Simulation summary

According to PBEsol0, BaNbO6ScSr (P4/nmm, No. 129) (remark: doubtful: it includes the strain energy of another functional's geometry) has an energy of mixing ΔE_mix (reference states: Ba2ScNbO6 and Sr2ScNbO6, both in space group P4/mmm) of 4.142 meV atom⁻¹.

According to PBEsol0, Ba3Nb2O12Sc2Sr (P4mm, No. 99) (remark: doubtful: it includes the strain energy of another functional's geometry) has an energy of mixing ΔE_mix (reference states: Ba2ScNbO6 and Sr2ScNbO6, both in space group P4/mmm) of 0.811 meV atom⁻¹.

At the PBE level, BaNb2O12Sc2Sr3 (P4mm, No. 99) (remark: doubtful: the cell and its end members may not have kept one structure) shows an energy of mixing ΔE_mix (reference states: Ba2ScNbO6 and Sr2ScNbO6, both in space group P4/mmm) of 0.844 meV atom⁻¹.